Calculations on a Hf-on-Sc substitution in RhScGe (Pnma, orthorhombic) (1 out of 8) with PBEsol yield an average DOS within approximately ±0.4 eV of the Fermi level of 0.498 states/eV per atom.